DFT results

compound & symmetry & case & theory & remark & result \\
\hline
diamond cubic Si & - & H_i-Sn_Si complex, charge +1, Cs symmetry, local vibrational mode: the highest of 2, mainly a stretch of Si-H & HSE06 at r2SCAN's lattice & rough, as the stretch pulls hard on its neighbours & harmonic wavenumber for a supercell of 64 lattice sites with single-k-point sampling 2101 cm-1 \\
alpha-quartz SiO2 & No. 154 & Hf_Si-C_Si complex, charge 0, C1 symmetry, local vibrational mode: the 3rd highest of 5, in a phonon gap & PBEsol at r2SCAN's lattice & its lab check passed, but had no case like this; the structure may be metastable in r2SCAN & harmonic wavenumber ν̃ 953 cm-1 \\
hydrogen-terminated germanium (100)-(2×1) with one hydrogen atom at each end of every dimer & - & gain peak (mostly the rock of CH3 bonded to N) in the infrared difference spectrum (after less before, reacting groups only, field normal to the surface, 20 cm-1 line width) of the step Ge-H* + SiMe3(NMe2) → Ge-NMe2* + SiHMe3, 1.3 nm² supercell & r2SCAN+rVV10 & the product may have lower forms & band position (harmonic approximation) 1149 cm-1 \\
(0001) surface of β-Si3N4 bearing 6.0 NH2 and 6.0 NH per square nanometer & - & band of the N-H stretch of hydrogen-bonded NH bonded to two Si (the higher in wavenumber of 2 such; one mode per cell) at the reacting site after the step N-H* + SiMe3Cl → N-SiMe2Cl* + CH4, 1.5 nm² supercell & r2SCAN+rVV10 & such values missed their lab check in r2SCAN+rVV10; the product may have lower forms & band position (harmonic approximation) 3319 cm-1; harmonic freq. (deuterated, H → D) 2425 cm-1 \\
gaseous SeOBr⁻ & - & triplet, anion of: bromooxoselenium & ωB97X-D3(BJ) & a ground state's spin is unsure & harmonic wavenumber of normal mode 1 of 4 in order of increasing frequency 52 cm-1; harmonic wavenumber of normal mode 2 of 4 in order of increasing frequency 57 cm-1; harmonic wavenumber of normal mode 3 of 4 in order of increasing frequency 104 cm-1; harmonic wavenumber of normal mode 4 of 4 in order of increasing frequency 926 cm-1 \\
hydroxylated α-Al2O3(0001) slab bearing 15.3 bridging OH per square nanometer of surface & - & band of the antisymmetric N-C stretch of CH3 bonded to N (mixed with the bend of OH bonded to two Al; rock of CH3 bonded to N; one mode per cell) at the reacting site after the step O-H* + SiMe2(NMe2)2 → O-SiMe2(NMe2)* + HNMe2, 1.4 nm² supercell & DFT (PBEsol) & such values missed their lab check in r2SCAN+rVV10; the product may have lower forms & band position (harmonic approximation) 1198 cm-1 \\
4H-SiC & - & H_i-C_Si complex, 4H polytype, charge +1, Cs symmetry, local vibrational mode: the 2nd highest of 6 & RPBE at r2SCAN's lattice & may lie within the host's longitudinal optical band & harmonic wavenumber for a supercell of 96 lattice sites with single-k-point sampling 1004 cm-1 \\
GaN(10-10), with one F on each top Ga and one H on each top N & - & band of the antisymmetric Ga-N stretch of NH bonded to three Ga (mixed with the skeletal bend at NH bonded to three Ga; skeletal bend at Ga bonded to F and three N; 11 modes per cell), 1.0 nm² cell & rev-vdW-DF2 & less sure, as it couples to atoms that were held & intensity-weighted harmonic frequency ΣI_iω_i/ΣI_i 580 cm-1 \\